1. Ir(111) surface step EtC₅H₄(a) + O(a) → cyclo[C(CHCH₃)CHCHCHCH](a) + OH(a): harmonic transition-state theory on rev-vdW-DF2 (remark: this method missed its lab check on barriers; the barrier may be too low, as DFT didn't follow the whole path) log10 of the forward rate constant in s⁻¹ (200 °C, per site at unit coverages) 3.0, log10 of the forward rate constant in s⁻¹ (300 °C, per site at unit coverages) 4.8, log10 of the forward rate constant in s⁻¹ (400 °C, per site at unit coverages) 6.0, log10 of the backward rate constant in s⁻¹ (300 °C, per site at unit coverages) 2.2
2. MoO₂(C₂H₄)Cl(ads) → MoO₂Cl(ads) + C₂H₄(ads) on Mo(110): harmonic transition-state theory on RPBE//rev-vdW-DF2 log10 of the forward rate constant in s⁻¹ (200 °C) 6.8, log10 of the forward rate constant in s⁻¹ (300 °C) 8.0, log10 of the forward rate constant in s⁻¹ (400 °C) 8.8, log10 of the backward rate constant in s⁻¹ (300 °C, per site at unit coverages) 4.0
3. H-elimination step cyclo[CH₂CH₂CH₂CHCH]* → cyclo[CH₂CH₂CHCHCH]* + H* on an Ru(101̄5) slab: harmonic transition-state theory on RPBE//rev-vdW-DF2 log10 of the forward rate constant in s⁻¹ (200 °C) 11.4, log10 of the forward rate constant in s⁻¹ (300 °C) 11.7, log10 of the forward rate constant in s⁻¹ (400 °C) 12.0, log10 of the backward rate constant in s⁻¹ (300 °C, per site at unit coverages) 7.2, log10 of the reaction probability per collision from the gas (300 °C) 0.0
4. the reaction Al(CH3)* → Al* + CH3* on Al/Sc-terminated Al3Sc(111) precovered with 13.8 Al per nm², 1.16 nm² cell: harmonic transition-state theory on r2SCAN+rVV10//rev-vdW-DF2 (remark: the same calculation in rev-vdW-DF2 missed its lab check on clean surfaces' barriers) log10 of the forward rate constant in s⁻¹ (200 °C) 1.7, log10 of the forward rate constant in s⁻¹ (300 °C) 3.5, log10 of the forward rate constant in s⁻¹ (400 °C) 4.8, log10 of the backward rate constant in s⁻¹ (300 °C, per site at unit coverages) 7.7
5. surface dissociation step SiClI* + * → SiI* + Cl* on Co/Si-terminated CoSi(100): harmonic transition-state theory on rev-vdW-DF2 (remark: this method missed its lab check on barriers) log10 of the forward rate constant in s⁻¹ (200 °C) 9.7, log10 of the forward rate constant in s⁻¹ (300 °C) 10.2, log10 of the forward rate constant in s⁻¹ (400 °C) 10.5, log10 of the backward rate constant in s⁻¹ (300 °C, per site at unit coverages) 9.6
6. Al(N(CH₃)₃)* → Al* + N(CH₃)₃* on Al/Ir-terminated IrAl(110): harmonic transition-state theory on optB88-vdW//rev-vdW-DF2 (remark: the same calculation in rev-vdW-DF2 missed its lab check on barriers) log10 of the forward rate constant in s⁻¹ (200 °C) 2.2, log10 of the forward rate constant in s⁻¹ (300 °C) 4.1, log10 of the forward rate constant in s⁻¹ (400 °C) 5.5, log10 of the backward rate constant in s⁻¹ (300 °C, per site at unit coverages) 7.9
7. the reaction SiH* → H* + Si* on Rh(111): harmonic transition-state theory on optB88-vdW//rev-vdW-DF2 (remark: the same calculation in rev-vdW-DF2 missed its lab check on barriers; the saddle is mainly another motion than the bond's breaking) log10 of the forward rate constant in s⁻¹ (200 °C) 7.2, log10 of the forward rate constant in s⁻¹ (300 °C) 8.2, log10 of the forward rate constant in s⁻¹ (400 °C) 9.0, log10 of the backward rate constant in s⁻¹ (300 °C, per site at unit coverages) 7.2
8. the reaction SiICH2CHCH2* → SiCH2CHCH2* + I* on Si-terminated MnP-type RhSi(011) (axes b < a < c): harmonic transition-state theory on rev-vdW-DF2 (remark: this method missed its lab check on barriers) log10 of the forward rate constant in s⁻¹ (200 °C) 9.7, log10 of the forward rate constant in s⁻¹ (300 °C) 10.2, log10 of the forward rate constant in s⁻¹ (400 °C) 10.6, log10 of the backward rate constant in s⁻¹ (300 °C, per site at unit coverages) 8.6